Within PET-MAD-S 1.6 (machine-learned potential), Li₂MgSn intermetallic [Fm3̄m] (on the lattice of Li2MgPb) (remark: without LO-TO splitting) is found to have an ω_max(Γ) of 321 cm-1.

Within PET-OMAD-S (machine-learned potential), Cd4SSeTe2 [Pm] (+2.4% biaxial strain in the (001) plane, other dimensions held) is found to have a strain energy per atom of 10.69 meV atom⁻¹ and an avg. in-plane stress (+ = tension) of 2.244 GPa.

alpha-tungsten monoboride (-1.5% uniaxial strain along [001]) was studied in r²SCAN, where its N(E) within ~0.2 eV of EF equals 0.282 states/eV per atom, its strain energy per atom equals 3.792 meV atom⁻¹ and its stress along the uniaxial loading direction (positive for tension) equals -7.804 GPa.

MgSb₂Si [R3̄m] was studied in SCAN, where its N(E) within ~0.2 eV of EF equals 0.478 states/eV per atom.

Within r²SCAN+D4, InBiNF [P3m1] (remark: doubtful: it includes the strain energy of another functional's geometry) is found to have an E_form of -0.83 eV atom⁻¹.

europium silver silicide (Eu₂Ag₃Si₅) [Ibam] was studied in PBE+U, where its lattice parameter a equals 10.45 Å, its cell parameter along the b axis equals 12.45 Å and its c-axis length equals 6.168 Å.

Within r²SCAN, barium iron titanium oxide (BaFe₂TiO₆) [R3] (-1% uniaxial strain along [0001]) is found to have a net magnetization of 0.00 μB/atom.

vanadium niobium sulfide (VNbS₄) [Cmmm] (+3% biaxial strain in the (001) plane) was studied in GGA-PBE, where its longest Nb–neighbour distance in the first coordination sphere equals 2.587 Å and its perpendicular strain ε⊥ along the (001) normal equals -1.656 %.